{"compound": "(101̄7) rhombohedral Y₄SeS₂ surface", "space_group": "R3̄m", "method": "r²SCAN", "WF [eV]": 2.75}